Task: estimate the GLLB-SC result for GeMg₂P₄Sn in #82.
Answer: theoretical minimum direct gap minus fundamental gap from GLLB-SC 0.07 eV